Simulation summary

When SnPbSi2O8 (space group Pmmm) is calculated with MACE-MPA-0 (machine-learned potential), the min. optical phonon freq. at Γ (imag. as negative) is -307.0 cm-1.
When a 2D form of SSeZr (+1% in-plane biaxial strain) is calculated with PET-OMat-S (machine-learned potential), the min. optical phonon freq. at Γ (imag. as negative) is 91.06 cm-1.
We ran PBE on NiSi<sub>2</sub> (nickel disilicide) (space group Fm-3m, cubic) and found that its min. optical phonon freq. at Γ (imag. as negative) is 297.7 cm-1.
When AlN<sub>2</sub>Y (space group I4<sub>1</sub>/amd, tetragonal) is calculated with PBE, the min. optical phonon freq. at Γ (imag. as negative) is -296.9 cm-1.
When rocksalt aluminum nitride (+2% [111] uniaxial strain, lateral dimensions fixed) is calculated with SevenNet-l3i5 (machine-learned potential), the min. optical phonon freq. at Γ (imag. as negative) is 354.8 cm-1.
We ran PBE on L10 iron platinum (+1.6% biaxial strain parallel to (001), zero out-of-plane strain) and found that its min. optical phonon freq. at Γ (imag. as negative) is 146.7 cm-1.
When Al<sub>2</sub>Ni (space group P-3m1, trigonal) is calculated with PET-OMat-S (machine-learned potential), the min. optical phonon freq. at Γ (imag. as negative) is 158.7 cm-1.
We ran LDA on MgSe<sub>2</sub>Zn (space group P3m1, trigonal) (remark: doubtful) and found that its min. optical phonon freq. at Γ (imag. as negative) is 46.29 cm-1.
When Al<sub>2</sub>PSb (space group R3m, rhombohedral) (under an applied pressure of 2 GPa) is calculated with PBEsol, the min. optical phonon freq. at Γ (imag. as negative) is 65.10 cm-1.
When Si2CSn (space group Pmm2) is calculated with PET-OMAD-S (machine-learned potential), the min. optical phonon freq. at Γ (imag. as negative) is 127.4 cm-1.
We ran PET-MAD-S 1.6 (machine-learned potential) on rocksalt scandium bismuthide (space group Fm-3m, cubic) (-0.5% [111] uniaxial strain) and found that its min. optical phonon freq. at Γ (imag. as negative) is 179.4 cm-1.
We ran PBEsol on alpha-N<sub>2</sub>SZr<sub>2</sub> (+1.2% biaxial strain parallel to (11-20)) and found that its min. optical phonon freq. at Γ (imag. as negative) is 157.3 cm-1.
When lithium niobite (LiNbO<sub>2</sub>) (+1% biaxial strain parallel to (0001), zero out-of-plane strain) is calculated with PBE, the min. optical phonon freq. at Γ (imag. as negative) is 62.05 cm-1, the orientationally averaged electronic relative permittivity ε<sub>r</sub>,∞ is 8.760 and the long-wavelength refractive index n<sub>∞</sub> averaged over polarisation directions is 2.960.
We ran PBEsol on ZrCoBi (space group F-43m) (-1% uniaxial strain along [001]) and found that its min. optical phonon freq. at Γ (imag. as negative) is 177.4 cm-1, its orientationally averaged electronic relative permittivity ε<sub>r</sub>,∞ is 20.02 and its long-wavelength refractive index n<sub>∞</sub> averaged over polarisation directions is 4.475.
When CdAl<sub>2</sub>O<sub>4</sub> (cadmium aluminate) (space group Imma, orthorhombic) is calculated with SevenNet-l3i5 (machine-learned potential), the min. optical phonon freq. at Γ (imag. as negative) is 31.30 cm-1.
When romarchite (tin monoxide) (+1.5% biaxial strain parallel to (001)) is calculated with PBE+D3(BJ), the min. optical phonon freq. at Γ (imag. as negative) is 108.1 cm-1.
When GaAl3As4 (space group Amm2) (-1.2% biaxial strain in the (100) plane) is calculated with PBEsol, the min. optical phonon freq. at Γ (imag. as negative) is 60.73 cm-1.
We ran r²SCAN on Y3In2N5 (space group R-3m) and found that its min. optical phonon freq. at Γ (imag. as negative) is 71.04 cm-1.
When AlAs<sub>4</sub>Ga<sub>3</sub> (space group P-4m2, tetragonal) is calculated with PET-OMat-S (machine-learned potential), the min. optical phonon freq. at Γ (imag. as negative) is 64.96 cm-1.
When GeSe<sub>2</sub>Sn (space group Pmc2<sub>1</sub>, orthorhombic) is calculated with rVV10, the min. optical phonon freq. at Γ (imag. as negative) is 25.30 cm-1.
When NbO<sub>4</sub>V (space group P-4m2, tetragonal) is calculated with PET-OMat-S (machine-learned potential), the min. optical phonon freq. at Γ (imag. as negative) is -67.79 cm-1.
When Ta<sub>2</sub>O<sub>5</sub> (tantala) (space group Cmmm, orthorhombic) (+1% [010] uniaxial strain) is calculated with LDA, the min. optical phonon freq. at Γ (imag. as negative) is 26.55 cm-1.
We ran PET-MAD-S 1.6+D3(BJ) (machine-learned potential) on NaYF4 (space group R-3m) and found that its min. optical phonon freq. at Γ (imag. as negative) is 116.5 cm-1.
When Na3Sb (space group Fm-3m) (on the lattice of Na3As) is calculated with MACE-MPA-0 (machine-learned potential), the min. optical phonon freq. at Γ (imag. as negative) is 120.1 cm-1.